Calculated properties

Calculations on NiGaCrO4 (space group P4122, no. 91) with derived from the RPA on the spins' coupling (on r2SCAN+U's orbitals) yield a RPA stabilization energy of the lowest antiferro- or ferrimagnetic order over FM of 8.2 meV per magnetic atom.
Calculations on ordered Ba0.5Sr0.5TiO3 (space group P4/mmm, no. 123) with r2SCAN+U yield an average volume per atom of 12.4 Å³/atom.